| formula | symmetry | theory | volume [Å³ per atom] |
|---|---|---|---|
| Sr2SnO4 | No. 55 | r2SCAN+rVV10 | 14.7 |